Q: What does harmonic transition-state theory on optB88-vdW//rev-vdW-DF2 give for RuOF$_{4}$* + SiH$_{3}$* → RuOF$_{3}$* + SiH$_{3}$F* on Ru(0001) (remark: the same calculation in rev-vdW-DF2 missed its lab check on barriers; only an estimate, as no saddle converged; a reactant or product has no intact minimum)?
A: The log10 k$_{fwd}$ (s⁻¹ per site, unit coverages) at 200 °C is 7.4, the log10 k$_{fwd}$ (s⁻¹ per site, unit coverages) at 300 °C is 8.4 and the log10 k$_{fwd}$ (s⁻¹ per site, unit coverages) at 400 °C is 9.1.

Task: estimate the harmonic transition-state theory on r²SCAN+rVV10//rev-vdW-DF2 result for the reaction MoO$_{2}$Cl$_{2}$* + Si* → MoO$_{2}$Cl* + SiCl* on the Mo(111) surface (remark: the same calculation in rev-vdW-DF2 missed its lab check on barriers).
Answer: log10 k$_{fwd}$ (s⁻¹ per site, unit coverages) at 200 °C 5.8, log10 k$_{fwd}$ (s⁻¹ per site, unit coverages) at 300 °C 7.4 and log10 k$_{fwd}$ (s⁻¹ per site, unit coverages) at 400 °C 8.2